m-LaNbO4 by DFT-r2SCAN -> isochoric specific heat at 298 K 0.394 J/(g K)
Ba2Ge2Se5 [Pnma] by r²SCAN+rVV10 -> isochoric specific heat at 298 K 0.265 J/(g K)
ordered MgTe0.75S0.25 [Pmn21] by r²SCAN+rVV10 -> isochoric specific heat at 298 K 0.360 J/(g K)
In2TiO5 [Cmcm] by DFT-r2SCAN -> isochoric specific heat at 298 K 0.434 J/(g K)
SbSBr [Pnma] by r²SCAN+rVV10 -> isochoric specific heat at 298 K 0.303 J/(g K)
Mg4ZrN4 [P-1] by DFT-r2SCAN -> isochoric specific heat at 298 K 0.691 J/(g K)
Ca2TiSn2O8 [C2/m] by DFT-r2SCAN -> isochoric specific heat at 298 K 0.507 J/(g K)
SrBi2O6 [P63/mcm] by DFT-r2SCAN -> isochoric specific heat at 298 K 0.298 J/(g K)
Dy2Cu(SO4)2(TeO3)2 [P-1] by DFT-r2SCAN -> isochoric specific heat at 298 K 0.397 J/(g K)
Ba3Si2B6O16 [P-1] by DFT-r2SCAN -> isochoric specific heat at 298 K 0.497 J/(g K)
Tl2BeF4 [Pnma] by DFT-r2SCAN -> isochoric specific heat at 298 K 0.296 J/(g K)
B3 BeSe by DFT-r2SCAN -> isochoric specific heat at 298 K 0.449 J/(g K)
KMoO2(AsO4) [Pnma] by DFT-r2SCAN -> isochoric specific heat at 298 K 0.541 J/(g K)
NbOF3 [Cmcm] by r²SCAN+rVV10 -> isochoric specific heat at 298 K 0.598 J/(g K)
AgNi(SO4)2 [P-1] by r²SCAN+U -> isochoric specific heat at 298 K 0.554 J/(g K)
KC3O5N4H [P-1] by DFT-r2SCAN -> isochoric specific heat at 298 K 0.861 J/(g K)